{"compound": "orthorhombic SrCa₂In₂Ge", "space_group": "Cmcm", "system": "crystal structure from r²SCAN, cell edges a, b, c in order of increasing length", "method": "HSE06 + Boltzmann transport with a constant mean free path", "remark": "the same calculation in r2SCAN missed its lab check; so anisotropic that a polycrystal's value can lie far from the mean", "Hall carrier density at 295 K from the absolute value of the average Hall coefficient [×10²² cm⁻³]": 0.446, "μ_Hall/ℓ (T = 295 K, MFP ℓ in nm) [cm²/(V s)]": 4.11}